Computed values

When monoclinic C24H26Cl2N4O12 (#13) is calculated with r2SCAN+rVV10, the energy separation between the two highest valence bands is 0.00 eV. When Na2SbF5 (P212121) is calculated with r2SCAN, the energy separation between the two highest valence bands is 0.00 eV. When Ca2Ge (Fm-3m) is calculated with r2SCAN, the energy separation between the two highest valence bands is 0.00 eV. When tetragonal F1 Fr2 I1 (#129) is calculated with r2SCAN+rVV10, the energy separation between the two highest valence bands is 0.00 eV. We ran r2SCAN+rVV10 on monoclinic C6H5BF2O2 (#14) and found that its energy separation between the two highest valence bands is 0.00 eV. We ran r2SCAN+rVV10 on rhombohedral I2 K1 Tl1 (#166) and found that its energy separation between the two highest valence bands is 0.64 eV. We ran r2SCAN+rVV10 on rhombohedral ordered CdSe0.2S0.8 (#160) and found that its energy separation between the two highest valence bands is 0.00 eV. We ran r2SCAN+rVV10 on monoclinic C16H10N4O8Zn2 (#14) and found that its energy separation between the two highest valence bands is 0.08 eV. We ran r2SCAN+rVV10 on monoclinic As3 Ge1 Na1 (#11) and found that its energy separation between the two highest valence bands is 0.64 eV. We ran r2SCAN on monoclinic Ac2 I1 K1 O8 (#10) and found that its energy separation between the two highest valence bands is 0.28 eV. We ran r2SCAN+rVV10 on tetragonal Ag1 In2 Na1 S4 (#82) and found that its energy separation between the two highest valence bands is 0.18 eV. We ran r2SCAN+rVV10 on Mg3Se2S (Cc) and found that its energy separation between the two highest valence bands is 0.00 eV. We ran r2SCAN on Rb2CuBrF6 (I4/mmm) and found that its energy separation between the two highest valence bands is 0.00 eV. We ran r2SCAN on monoclinic Cs1 Ge1 O3 Rb1 (#12) and found that its energy separation between the two highest valence bands is 0.00 eV. We ran r2SCAN on cubic B6 Cs2 H6 (#225) and found that its energy separation between the two highest valence bands is 0.00 eV. When monoclinic H2 K1 P1 S2 (#15) is calculated with r2SCAN, the energy separation between the two highest valence bands is 0.10 eV. When cubic Ba1 K4 O12 U3 (#229) is calculated with r2SCAN, the energy separation between the two highest valence bands is 0.00 eV. When monoclinic Mo3 O10 Rb2 (#15) is calculated with r2SCAN, the energy separation between the two highest valence bands is 0.00 eV. We ran r2SCAN+rVV10 on triclinic C10H10N2O8 (#2) and found that its energy separation between the two highest valence bands is 0.01 eV. We ran r2SCAN+rVV10 on monoclinic C5H4Cl2Cu3N3 (#11) and found that its energy separation between the two highest valence bands is 0.00 eV. We ran r2SCAN on YNbNi2Sn2 (Pmn21) and found that its energy separation between the two highest valence bands is 0.00 eV. We ran r2SCAN+rVV10 on orthorhombic C10H10BiN11 (#36) and found that its energy separation between the two highest valence bands is 0.00 eV. When monoclinic C2 Na1 O2 (#14) is calculated with r2SCAN, the energy separation between the two highest valence bands is 0.21 eV. When tetragonal Ag1 P1 S4 Zn1 (#82) is calculated with r2SCAN, the energy separation between the two highest valence bands is 0.33 eV. We ran r2SCAN on YTiSbO6 (P312) and found that its energy separation between the two highest valence bands is 0.00 eV. We ran r2SCAN+rVV10 on triclinic C15H14F2O3S (#2) and found that its energy separation between the two highest valence bands is 0.07 eV. We ran r2SCAN+rVV10 on trigonal Cl6 Cs1 K1 Zr1 (#163) and found that its energy separation between the two highest valence bands is 0.00 eV. We ran r2SCAN on La3AgO6 (P2/m) and found that its energy separation between the two highest valence bands is 0.20 eV. We ran r2SCAN+rVV10 on RbGe3P3 (Pmc21) and found that its energy separation between the two highest valence bands is 0.00 eV. When KLiHfCl6 (P-31c) is calculated with r2SCAN+rVV10, the energy separation between the two highest valence bands is 0.00 eV. We ran r2SCAN on orthorhombic O4 P1 Y1 (#63) and found that its energy separation between the two highest valence bands is 0.00 eV. We ran r2SCAN on orthorhombic S5 Sn1 Tb2 (#55) and found that its energy separation between the two highest valence bands is 0.13 eV.